Relaxed structures from a DFT study of Mg substituting for Cu at the (112)[1-10] symmetric tilt grain boundary in θ-CuAl2

They can include metastable forms and reference structures, such as a clean host or a free molecule. Learned potentials proposed many of the starting structures, and made any amorphous part.

A bicrystal and its third vector (Al92Cu45Mg), relaxed in r2SCAN:
138
Lattice="8.4873 4.8752 -0.005 0 9.7504 -0.0092 -0.0012 -0.0228 24.2386" pbc="T T T"
Cu 2.212 10.479 0.025
Al 5.265 6.211 0.241
Cu 5.404 8.653 0.216
Al 5.383 11.344 0.304
Al 1.022 3.469 0.857
Al 1.051 8.43 1.078
Cu 7.34 7.243 1.548
Cu 3.236 2.306 1.649
Cu 3.241 7.177 1.644
Cu 7.448 12.087 1.566
Al 6.691 4.673 1.799
Al 3.846 9.612 1.837
Al 3.943 4.645 1.853
Al 6.834 9.651 1.851
Al 1.086 1.116 2.412
Al 1.131 5.879 2.402
Al 5.324 7.29 3.091
Al 5.347 12.126 3.076
Cu 7.454 6.046 3.747
Al 2.425 3.536 3.832
Cu 3.231 6.002 3.82
Al 2.438 8.405 3.829
Al 8.255 8.433 3.797
Cu 3.223 10.897 3.836
Cu 7.49 10.93 3.805
Al 8.258 13.331 3.78
Al 5.354 4.733 4.465
Al 5.355 9.613 4.478
Al 1.097 1.229 5.23
Al 1.115 6.101 5.239
Cu 7.473 4.847 5.85
Al 4.003 2.385 5.909
Cu 3.225 4.812 5.92
Al 3.997 7.253 5.895
Al 6.711 7.288 5.869
Cu 3.232 9.701 5.904
Cu 7.472 9.73 5.882
Al 6.701 12.164 5.884
Al 1.103 3.581 6.546
Al 1.093 8.453 6.53
Al 5.353 4.899 7.277
Al 5.35 9.822 7.322
Al 8.3 6.146 7.904
Cu 3.233 3.621 8.026
Al 2.422 6.076 7.992
Cu 3.203 8.486 7.968
Cu 7.479 8.535 7.964
Al 2.458 10.965 7.988
Al 8.247 11.014 7.988
Cu 7.485 13.388 7.963
Al 5.345 7.277 8.574
Al 5.365 12.147 8.725
Al 1.083 8.664 9.345
Al 1.103 3.745 9.352
Al 6.704 5.041 9.76
Al 6.735 9.835 9.915
Al 3.869 9.67 9.991
Al 3.857 4.849 10.079
Cu 3.171 7.283 10.13
Cu 3.234 2.373 10.165
Cu 7.466 7.376 10.17
Cu 7.375 12.283 10.299
Al 1.063 6.168 10.865
Al 1.15 1.358 11.011
Al 5.342 6.842 11.303
Al 5.158 11.302 11.532
Al 0.093 3.861 11.894
Al 0.167 8.802 11.906
Mg 5.861 4.142 12.081
Cu 6.147 9.057 12.195
Cu 3.218 5.93 12.341
Al 3.176 8.404 12.334
Al 3.092 3.253 12.443
Al 7.452 11.155 13.007
Al 7.477 6.222 13.14
Cu 1.064 2.517 13.713
Cu 5.212 7.298 13.738
Cu 1.119 7.398 13.671
Al 1.57 4.988 13.917
Al 1.793 9.923 13.949
Cu 5.208 12.255 13.853
Al 4.534 9.883 14.026
Al 4.328 4.972 14.271
Al 7.334 8.69 14.536
Al 7.385 13.52 14.579
Al 3.135 7.316 15.242
Al 3.109 2.437 15.273
Al 0.235 1.268 15.926
Cu 0.976 3.684 15.929
Al 0.212 6.167 15.934
Cu 1.02 8.546 15.9
Cu 5.271 3.655 16.035
Al 6.069 6.163 15.989
Cu 5.246 8.539 15.963
Al 6.048 11.018 15.995
Al 3.129 9.829 16.631
Al 3.103 4.975 16.691
Al 7.358 8.478 17.376
Al 7.392 13.352 17.4
Al 1.766 2.425 18.021
Cu 0.994 4.863 18.021
Al 1.767 7.306 18.026
Cu 1.009 9.738 18.008
Cu 5.252 4.882 18.085
Al 4.484 7.318 18.065
Cu 5.249 9.758 18.07
Al 4.472 12.189 18.087
Al 7.379 6.134 18.69
Al 7.372 11.001 18.696
Al 3.123 9.665 19.449
Al 3.127 4.789 19.484
Cu 1 1.179 20.113
Al 0.199 3.557 20.087
Cu 1.001 6.055 20.107
Al 0.216 8.444 20.095
Al 6.039 3.621 20.158
Cu 5.253 6.091 20.162
Al 6.026 8.506 20.161
Cu 5.252 10.95 20.173
Al 3.123 2.437 20.794
Al 3.129 7.33 20.788
Al 7.381 5.887 21.484
Al 7.395 10.869 21.501
Al 1.715 4.689 22.013
Al 1.752 9.603 22.022
Al 4.545 4.877 22.194
Cu 1.074 7.196 22.334
Cu 5.281 7.308 22.296
Al 4.608 9.787 22.278
Cu 5.278 12.212 22.289
Cu 1.071 2.287 22.389
Al 7.441 8.428 22.919
Al 7.356 13.183 23.195
Al 3.236 2.988 23.557
Al 3.138 7.931 23.566
Al 8.262 5.8 24.02
Al 8.475 10.687 24.042
Cu 2.512 5.466 24.154
